Computed values

HSE12s predicts that the (100) surface of Ga-III (11.2 Å film) (remark: doubtful) has a D(E) averaged from about 0.2 eV below to about 0.2 eV above E_F of 0.397 states/eV per atom. HSE06 gives Rb₂KTa₂NbO₉ in P3m1 a ΔH_f of -2.62 eV/atom. PBEsol gives NbNi₄P₂ in P4₂/mnm a bulk modulus of 238 GPa. r2SCAN predicts that RhGa4Al in I4/mcm has a D(E) averaged from about 0.4 eV below to about 0.4 eV above E_F of 0.363 states/eV per atom. MEAM (force field) gives PdNi₂ in P-3m1 a C44 of 56.39 GPa, a Hill-averaged Poisson ratio of 0.335, a longitudinal acoustic velocity (polycrystalline average) of 5.308 km s⁻¹, a transverse wave speed c_T in a polycrystalline solid of 2.643 km s⁻¹ and an elastic-constant Debye temperature T_D of 380.9 K. r2SCAN gives Pbᵢ[0] in PbRuTeO₆ in P312 (27-atom cell, from the pure elements) an E_form of 0.78 eV. r2SCAN gives the (110) surface of full-Heusler HfPd₂Sn (9.2 Å film) a surface energy per unit area of 1.38 J/m2. PBEsol gives O_C (site 2 of 4) in Hf₅Ti₂C₇ in P-1 (1 in 14) a substitution energy of -4.26 eV. rev-vdW-DF2 gives AuAg₅Zn₆ in P-1 (remark: doubtful: the k-mesh, or the interpolation on it, may be too coarse) a D(E) averaged from about 0.4 eV below to about 0.4 eV above E_F of 0.232 states/eV per atom. MACE-MPA-0 (machine-learned potential) gives the (111) surface of PtGe₂ in Fm-3m (10.4 Å film) a surface energy per unit area of 0.71 J/m2. r2SCAN gives Si_Al in Cu₉GaAl₂ in P4/mmm (1 in 8) an a-axis lattice constant of 3.656 angstrom, a unit-cell parameter c of 10.82 angstrom, an average distance from the impurity site to the 12 nearest atoms of 2.545 angstrom and a volume change per atom of -0.364 %. HSE06+D3(BJ) gives Ti_Pt[0] (site 1 of 2) in TiPt₃Se₈ in P-3m1 (36-atom cell, from the pure elements) (remark: doubtful: it includes the strain energy of another functional's geometry) an E_form of -1.76 eV. r2SCAN+rVV10 gives TiNi₆Al in P4/mmm a volume per atom of 11.0 A^3/atom. PBEsol gives Ca₃Pd₇Ag₂ in C2/m (remark: doubtful: it relaxed to a cell whose proportions differ from the given one's by over 8%) a D(E) averaged from about 0.4 eV below to about 0.4 eV above E_F of 0.479 states/eV per atom. vdW-DF-cx gives the (10-11) surface of Hf₂S in P6₃/mmc (11.2 Å film) a theoretical band-gap energy of 0.00 eV. PET-OMat-S (machine-learned potential) gives Ni2AuIn in P6mm a Voigt–Reuss–Hill shear modulus of 38.36 GPa, a Hill-averaged Young's modulus of 103.0 GPa, a C11 of 149.1 GPa, a C12 of 81.37 GPa, a C13 of 80.55 GPa and a C33 of 209.4 GPa.